At the v2-sregTM level, Sc₃AsS₃ (space group Cm, #8) shows a median of the optical transition energies of 4.582 eV.